monoclinic ZrO2 [P21/c], interstitial H next to interstitial O, charge -1, atom: Zr with 8 O at 2.07 to 2.34 Å, 2.2 Å from the defect | r2SCAN ΔSCF (remark: such values missed their lab check, which had only other elements) | ΔBE(Zr 3d) vs. defect-free bulk -0.28 eV | initial-state term of ΔEB(Zr 3d) (defective minus perfect crystal) -0.23 eV | final-state relaxation contribution to the Zr 3d BE shift from the perfect-lattice value -0.05 eV